First-principles data

According to r²SCAN+rVV10, the reaction Mo(C6H6)2 → C12H11Mo* + H* (by C-H scission) at a full inhibitor layer of acetylacetone (enol) (bound by Hacac → C5H7O2* + ½ H2; 3.3 per nm²) on bare Mo(110) (1.54 nm² cell) (remark: a spectator ligand has slipped on or left its metal) has a reacting C-H distance at the transition state of 1.50 Å, a reacting H-Mo distance at the transition state of 1.88 Å and a reacting C-Mo distance at the transition state of 2.33 Å.

According to r²SCAN+rVV10, the reaction Hf(NMe2)4 → C8H23HfN4* + H* (by C-H scission; Hf(NMe2)4 = tetrakis(dimethylamido)hafnium) at a full inhibitor layer of (dimethylamino)dimethyl(octyl)silane (bound by SiMe2(nOct)(NMe2) → SiC12H28N* + ½ H2; 1.3 per nm²), less one molecule per cell, on bare Cu(111) (1.48 nm² cell) has a reacting C-H distance at the transition state of 1.84 Å, a reacting H-Cu distance at the transition state of 1.83 Å and a reacting C-Cu distance at the transition state of 3.01 Å.

According to r²SCAN+rVV10, the reaction Hf(MeCp)2Me(OMe) → C14H19HfO* + H* (by C-H scission; Hf(MeCp)2Me(OMe) = methoxo(methyl)bis(methylcyclopentadienyl)hafnium) at a full inhibitor layer of ethanol (bound by EtOH → C2H5O* + ½ H2; 5.7 per nm²) on clean Ru(0001) (1.57 nm² surface unit cell) (remark: an unconfirmed saddle) has a reacting C-H distance at the transition state of 1.65 Å, a reacting H-Ru distance at the transition state of 1.68 Å and a reacting C-Ru distance at the transition state of 2.37 Å.

According to r²SCAN+rVV10, the reaction Ru(tmm)(CO)3 → C7H5O3Ru* + H* (by C-H scission; Ru(tmm)(CO)3 = tricarbonyl(trimethylenemethane)ruthenium) at a full inhibitor layer of 3-hexyne (bound by hexyne → C6H9* + ½ H2; 3.4 per nm²), less one molecule per cell, on clean W(110) (1.48 nm² surface unit cell) has a reacting C-H distance at the transition state of 1.47 Å, a reacting H-W distance at the transition state of 2.73 Å and a reacting C-W distance at the transition state of 2.19 Å.

According to r²SCAN+rVV10, the reaction Ru(EtCp)2 → C14H17Ru* + H* (by C-H scission; Ru(EtCp)2 = bis(ethylcyclopentadienyl)ruthenium) at a full inhibitor layer of (dimethylamino)trimethylsilane (bound by SiMe3(NMe2) → SiC5H14N* + ½ H2; 2.0 per nm²) on clean Co(0001) (1.47 nm² surface unit cell) (remark: the inhibitors move aside, over an unknown barrier) has a reacting C-H distance at the transition state of 1.63 Å, a reacting H-Co distance at the transition state of 1.52 Å and a reacting C-Co distance at the transition state of 1.96 Å.

At the r²SCAN+rVV10 level, the reaction Hf(NMe2)4 → C8H23HfN4* + H* (by C-H scission; Hf(NMe2)4 = tetrakis(dimethylamido)hafnium) at a full inhibitor layer of bis(dimethylamino)dimethylsilane (bound by SiMe2(NMe2)2 → SiC6H17N2* + ½ H2; 1.2 per nm²), less one molecule per cell, on clean Pt(111) (1.67 nm² surface unit cell) shows a reacting C-H distance at the transition state of 1.42 Å, a reacting H-Pt distance at the transition state of 1.72 Å and a reacting C-Pt distance at the transition state of 2.89 Å.